Computed values

clean Si(001)-(2×1) surface with rebonded SB step edges, reaction PH3(g) → PH2* + H* (dissociative adsorption) at two neighbouring rebonded atoms at a step's foot (bare Si and bare Si), 4.73 nm² cell by transition-state theory on RPBE//r2SCAN+rVV10 (remark: r2SCAN+rVV10 missed its lab check on barriers; other bonds change too; the steps were kept buckled, though a level form with spins is lower in some methods) => log10 of the rate constant in s⁻¹ from the adsorbed state at 400 °C 11.2, log10 of the rate constant in s⁻¹ from the adsorbed state at 600 °C 11.4, log10 of the rate constant in s⁻¹ from the adsorbed state at 800 °C 11.6, log10 of the rate constant in s⁻¹ from the adsorbed state at 1000 °C 11.7